Simulation summary

| Formula | Case | Theory | Remark | Result |
|---|---|---|---|---|
| 0.781 at.% Se-substituted Ge (Fd-3m, impurity density 3.4×10²⁰ cm⁻³) | periodic neutral impurities, r2SCAN lattice of the undoped host | DFT-r2SCAN | - | mean lattice strain Δa/a on cell relaxation 0.155 %; linear lattice dilation per unit dopant density 4.55 Å^3 |
| cubic SrTiO3 (Pm-3m) doped with F on 2.08% of the O sites (1.0×10²¹ cm⁻³) | periodic neutral impurities, r2SCAN lattice of the undoped host | DFT-r2SCAN | not checked against measurements; forms that distort the whole host were lower | mean lattice strain Δa/a on cell relaxation 0.102 %; linear lattice dilation per unit dopant density 0.97 Å^3; calculated ΔEg from dopant-induced strain only -0.007 eV |
| AlP (F-43m) with Si on 3.12% of the Al sites (7.6×10²⁰ cm⁻³) | periodic array of neutral dopants, at the undoped r2SCAN lattice | DFT-r2SCAN | not checked against measurements | mean lattice strain Δa/a on cell relaxation -0.193 %; linear lattice dilation per unit dopant density -2.53 Å^3; calculated ΔEg from dopant-induced strain only -0.010 eV |
| V-doped ZnO (P63mc, 1.39% of Zn sites substituted, 5.9×10²⁰ cm⁻³) | periodic neutral impurities, r2SCAN lattice of the undoped host | DFT-r2SCAN | not checked against measurements | mean lattice strain Δa/a on cell relaxation 0.085 %; relative change in lattice parameter c on relaxing the cell 0.079 %; in-plane lattice strain (⊥ c) on relaxing the cell 0.087 %; linear lattice dilation per unit dopant density 1.44 Å^3; calculated ΔEg from dopant-induced strain only -0.004 eV |
| chlorine-doped GeO2 in the rutile (P42/mnm) structure (Cl on 1.04% of O sites, 7.5×10²⁰ Cl atoms per cm³) | periodic neutral impurities, r2SCAN lattice of the undoped host | DFT-r2SCAN | not checked against measurements | mean lattice strain Δa/a on cell relaxation 0.483 %; relative change in lattice parameter c on relaxing the cell 0.411 %; in-plane lattice strain (⊥ c) on relaxing the cell 0.518 %; linear lattice dilation per unit dopant density 6.47 Å^3; calculated ΔEg from dopant-induced strain only -0.193 eV |
| Sb-site-doped InSb (F-43m) with 9.0×10²⁰ Ge atoms per cm³ (6.25% of that sublattice) | neutral dopant superlattice, r2SCAN+rVV10 cell parameters of the undoped host | DFT-r2SCAN | not checked against measurements | mean lattice strain Δa/a on cell relaxation -0.428 %; linear lattice dilation per unit dopant density -4.75 Å^3; calculated ΔEg from dopant-induced strain only 0.078 eV |
| Cd-site-doped CdTe (F-43m) with 4.5×10²⁰ Na atoms per cm³ (3.12% of that sublattice) | neutral dopant superlattice, r2SCAN+rVV10 cell parameters of the undoped host | DFT-r2SCAN | not checked against measurements | mean lattice strain Δa/a on cell relaxation 0.089 %; linear lattice dilation per unit dopant density 1.97 Å^3; calculated ΔEg from dopant-induced strain only -0.009 eV |
| Te-doped 2H-WS2 (P63/mmc) with 2.08% of S sites substituted (7.7×10²⁰ cm⁻³) | layered bulk, ordered array of neutral dopants, undoped r2SCAN+rVV10 cell | r2SCAN+rVV10 | not checked against measurements | mean lattice strain Δa/a on cell relaxation 0.425 %; relative change in lattice parameter c on relaxing the cell 0.902 %; in-plane lattice strain (⊥ c) on relaxing the cell 0.187 %; linear lattice dilation per unit dopant density 5.55 Å^3; calculated ΔEg from dopant-induced strain only 0.045 eV |
| GaN (P63mc) with Sb on 6.25% of the N sites (2.7×10²¹ cm⁻³) | periodic array of neutral dopants, at the undoped r2SCAN lattice | DFT-r2SCAN | not checked against measurements | mean lattice strain Δa/a on cell relaxation 2.348 %; relative change in lattice parameter c on relaxing the cell 2.606 %; in-plane lattice strain (⊥ c) on relaxing the cell 2.219 %; linear lattice dilation per unit dopant density 8.55 Å^3; calculated ΔEg from dopant-induced strain only -0.485 eV |
| InGaZnO4:Tl (R3m) at a doping concentration of 7.7×10²⁰ cm⁻³ (6.25% of Ga replaced) | crystal with separate Ga and Zn layers, periodically repeated neutral dopants, lattice parameters fixed at the undoped r2SCAN values | DFT-r2SCAN | not checked against measurements | mean lattice strain Δa/a on cell relaxation 0.316 %; relative change in lattice parameter c on relaxing the cell 0.174 %; in-plane lattice strain (⊥ c) on relaxing the cell 0.387 %; linear lattice dilation per unit dopant density 4.12 Å^3; calculated ΔEg from dopant-induced strain only -0.033 eV |
| 2H-MoTe2 (P63/mmc) with V on 4.17% of the Mo sites (5.4×10²⁰ cm⁻³) | bulk layered crystal, periodic array of neutral dopants, at the undoped r2SCAN+rVV10 lattice | r2SCAN+rVV10 | not checked against measurements; rough, as the carriers share unlike valleys | mean lattice strain Δa/a on cell relaxation -0.101 %; relative change in lattice parameter c on relaxing the cell -0.612 %; in-plane lattice strain (⊥ c) on relaxing the cell 0.155 %; linear lattice dilation per unit dopant density -1.86 Å^3; calculated ΔEg from dopant-induced strain only -0.036 eV |
| InP (F-43m) with 6.25% of the In atoms replaced by Ca (1.2×10²¹ cm⁻³) | neutral dopant superlattice, r2SCAN+rVV10 cell parameters of the undoped host | DFT-r2SCAN | not checked against measurements | mean lattice strain Δa/a on cell relaxation 0.517 %; linear lattice dilation per unit dopant density 4.22 Å^3; calculated ΔEg from dopant-induced strain only -0.091 eV |
| Sb-doped cubic SrTiO3 (Pm-3m) with 3.7% of the Ti sites substituted (6.2×10²⁰ cm⁻³) | periodic neutral impurities, r2SCAN lattice of the undoped host | DFT-r2SCAN | not checked against measurements; forms that distort the whole host were lower | mean lattice strain Δa/a on cell relaxation 0.114 %; linear lattice dilation per unit dopant density 1.84 Å^3; calculated ΔEg from dopant-induced strain only -0.008 eV |
| Ge-site-doped SiGe (F-43m) with 3.7×10²⁰ V atoms per cm³ (1.56% of that sublattice) | ordered alloy, periodic dopants in charge state q = 0, undoped lattice parameters from r2SCAN | DFT-r2SCAN | not checked against measurements | mean lattice strain Δa/a on cell relaxation 0.058 %; linear lattice dilation per unit dopant density 1.60 Å^3; calculated ΔEg from dopant-induced strain only 0.003 eV |